LiSn₂As₂ (R3̄m) was studied in rVV10, where its a-axis lattice constant equals 4.087 Å and its c equals 25.716 Å. Within PBE0, chalcopyrite CuGaS2 (I-42d) is found to have an a-axis lattice constant of 5.358 Å and a c of 10.529 Å. When it is measured, a = 5.35 Å (chalcopyrite, 300 K).